Computed values

PBE0-D3(BJ) predicts that gaseous Y(nacnac)3 (nacnac: N,N'-dimethyl-2,4-pentanediiminato) has a closest Y-N separation between the central atom and its ligands of 2.332 Å, a longest Y–N distance from central atom to ligand of 2.387 Å, a central Y atomic charge from intrinsic atomic orbitals of 1.28 e and a Bader charge of the central Y atom of 2.22 e.